DFT results

Compound	Case	Functional	Remark	Result
bare RuAl(110)	F atom (bonded to Al and Ru of the surface) of adsorbed atomic F, coverage 1.00 per nm²	r2SCAN ΔSCF on r2SCAN+rVV10 geometries	its lab check passed, but had no case like this	Fermi-referenced F 1s XPS binding energy calibrated to a single measured peak 684.24 eV
SiO2 (amorphous, 4.1 surface OH per nm²)	F atom (in F5W; bonded to W; one of 5 alike) of reacted WF6 (split into F5W (on O) and F (on Si)), adsorbate coverage of 0.69 per nm²	PBEsol ΔSCF on r2SCAN+rVV10 geometries	its lab check passed, but had no case like this; one small patch, and a learned potential made the glass; the surface is metastable, as it has a lower form; other products may be lower; less sure, as electrons probably drifted into a level that the hole pulls down	F 1s BE (vs. E_vac of the adsorbate-free surface, one-point calibration to experiment) 692.05 eV
bare AlN(10-10)	F atom (bonded to Si, and to Al of the surface; one of 2 alike) of intact adsorbed SiF4, coverage 1.08 per nm²	HSE06 ΔSCF on r2SCAN+rVV10 geometries	its lab check passed, but had no case like this; at best metastable, as a reacted form is lower; less sure, as electrons probably drifted into a level that the hole pulls down	F 1s BE (vs. E_vac of the adsorbate-free surface, one-point calibration to experiment) 694.52 eV
gaseous silicon difluoride (SiF2)	F atom (bonded to Si; one of 2 alike), isolated molecule	HSE06 ΔSCF on r2SCAN+rVV10 geometries	-	E_B(F 1s) (E_vac = 0, calibrated to one experimental line) 693.11 eV; F 1s binding energy shift relative to F bonded to H in gas-phase HF -1.20 eV
Al2O3 (amorphous, 7.2 surface F per nm²)	surface F atom (bonded to Al, and to Hf of the adsorbate; 0.5 Å below the adsorbate-free surface's top heavy atom; one of 2 alike) beside reacted HfCl4 (split into Cl3Hf (on F and O) and Cl (on Al)), adsorbate coverage of 0.90 per nm²	r2SCAN ΔSCF on r2SCAN+rVV10 geometries	its lab check passed, but had no case like this; one small patch, and a learned potential made the glass; the surface is metastable, as it has a lower form; other products may be lower	F 1s BE (vs. E_vac of the adsorbate-free surface, one-point calibration to experiment) 693.07 eV
clean (-111)-oriented monoclinic ZrO2 surface	F atom (in F5W; bonded to W; 1.3 Å above the adsorbate-free surface's top heavy atom) of reacted WF6 (split into F5W (on O and Zr) and F (on Zr)), adsorbate coverage of 0.75 per nm²	PBEsol ΔSCF on r2SCAN+rVV10 geometries	its lab check passed, but had no case like this; other products may be lower	F 1s BE (vs. E_vac of the adsorbate-free surface, one-point calibration to experiment) 690.50 eV
β-Si3N4(0001) with 6.0 NH2 and 6.0 NH per nm²	F atom (bonded to Ti; one of 2 alike) of intact adsorbed TiF4, coverage 0.67 per nm²	HSE06 ΔSCF on r2SCAN+rVV10 geometries	its lab check passed, but had no case like this	F 1s BE (vs. E_vac of the adsorbate-free surface, one-point calibration to experiment) 688.75 eV
clean Ir(111) surface	F atom (bonded to C; one of 6 alike) of intact adsorbed hexafluorobutadiene, adsorbate coverage of 0.98 per nm²	PBEsol ΔSCF on r2SCAN+rVV10 geometries	its lab check passed, but had no case like this	Fermi-referenced F 1s XPS binding energy calibrated to a single measured peak 685.29 eV